Computed values

Formula	Symmetry	System	Functional	Result
Ca₂HFCl₂	P4̄m2	-	PBE0	calculated bandgap 6.37 eV
V₈Mo₄Cr intermetallic	C2/m	(1 1 0) surface, 7.6 Å slab	DFT-r2SCAN	electron work function 3.90 eV